DFT results

[r2SCAN on r2SCAN+rVV10 geometries] pristine (0001) facet of β-phase Si₃N₄, surface N atom (bonded to N and Si; 0.6 Å above the adsorbate-free surface's top heavy atom) beside reacted O3 (split into O (on Si) and O2 (on N and Si)), coverage 0.67 per nm² (remark: the surface is metastable, as it has a lower form; other products may be lower): Bader charge of N (ground state) = -0.65 e
[r2SCAN on r2SCAN+rVV10 geometries] AlN(0001) with 75% NH₂ and 25% NH₃ on the top-layer Al sites, surface N atom (bonded to 2 H, and to Si of the adsorbate; donating an H bond to N; 3.0 Å above the adsorbate-free surface's top heavy atom) beside reacted SiCl4 (split into Cl3H2NSi (with NH2 from the slab, with no bond to the surface) and Cl (on Al)), coverage 1.00 per nm² (remark: the slab has an unscreened polarization field; other products may be lower): Bader charge of N (ground state) = -1.70 e, Bader charge of N (with the core hole, counting its charge) = -1.45 e
[r2SCAN on r2SCAN+rVV10 geometries] amorphous SiO₂ surface with Si-CH₃ species at an areal density of 4.1 nm⁻², N atom (in a molecule with no bond to the surface; bonded to 2 N) of intact adsorbed benzotriazole, coverage 0.69 per nm² (remark: one small patch, and a learned potential made the glass): Bader charge of N (ground state) = -0.05 e, Bader charge of N (with the core hole, counting its charge) = -0.34 e, adsorbate's gain of Bader electrons with the core hole (which overstates the charge transfer) = 0.08